First-principles data

Q: What does HSE06-D3(BJ)//r2SCAN+rVV10 give for the etch step (*O)SiF3 + CHF3(g) → *OCHF2 + SiF4(g) (CHF3 breaking the last Si-O back bond; once the site has reacted with 2 HF) on amorphous SiO2 with a surface F coverage of 4.1 nm⁻² (Si site with initial Si-F bond lengths of 1.56, 1.57 and 1.57 Å and Si-O of 1.60 Å, cleavage of the 1.60 Å bond, 1.45 nm² surface cell) (remark: not checked against measurements; a better way to the gas may need less; one patch of a glass that a learned potential made; one site of one small amorphous model; the surface is metastable, as it has a lower form)?
A: The desorption energy E_des of the volatile product is 0.27 eV.